r²SCAN gives O vacancy with added Cl near the amorphous SiO2/amorphous InGaZnO4 interface (2.2 Å into the amorphous InGaZnO4 from interface 1) (remark: one site in one model; a lower structure may be missing; not checked against measurements) an energy of reaction for passivation, atoms referenced to Cl2 molecules, Fermi energy at midgap of a-InGaZnO4 (negative = exothermic) of -1.88 eV and a DFT reaction energy of HCl passivation with 1/2 H2 by-product, E_F at mid-gap in amorphous InGaZnO4 (negative values exothermic) of -0.91 eV.
HSE gives an O vacancy with added Cl near the interface of amorphous HfO2 on amorphous In2O3 (2.4 Å into the amorphous In2O3 from interface 1) (remark: one site in one model; a lower structure may be missing; includes a wider rearrangement of the stack; not checked against measurements) an energy of reaction for passivation, atoms referenced to Cl2 molecules, Fermi energy at midgap of a-In2O3 (negative = exothermic) of 1.02 eV and a DFT reaction energy of HCl passivation with 1/2 H2 by-product, E_F at mid-gap in amorphous In2O3 (negative values exothermic) of 2.00 eV.